Computed values

Calculations on the Liᵢ–Y_Hf pair in monoclinic hafnia (charge +1, spin 1/2, about C1 symmetry, nucleus: Hf with 7 O at 2.03 to 2.23 Å, 2.23 Å from the atom with the most spin) with PBEsol on HSE06 geometries (remark: a lower, rearranged state exists) yield a local spin population from Voronoi analysis of -0.008 electrons.